| crystal | space group | theory | mean Ca Bader volume [Å3] | mean Mn Bader volume [Å3] | mean P Bader volume [Å3] | mean O Bader volume [Å3] |
|---|---|---|---|---|---|---|
| CaMn2(P2O7)2 | P1 | r2SCAN+U | 12.0 | 8.1 | 2.8 | 15.8 |